r²SCAN molecular dynamics predicts that the O knock-on in InGaZnO$_4$ (layered Ga/Zn-ordered phase, b < a < c, coordinated to 1 Ga + 3 In, 182 atoms, T = 0 K, direction about 3° from [-100] at 28° to the closest bond, passing 1.1 Å from the In atom 2.0 Å along the path, one run at 22.6 eV recoil) (remark: may be off, as a trajectory didn't conserve energy well) has a closest approach between any two indium atoms in the cell of 3.09 Å, a d$_{min}$(In–O) reached in the cell of 1.45 Å, a d$_{min}$(In–Zn) reached in the cell of 2.99 Å, a closest approach between any two oxygen atoms in the cell of 1.18 Å, a d$_{min}$(O–Zn) reached in the cell of 1.60 Å and a closest approach between any two zinc atoms in the cell of 2.90 Å.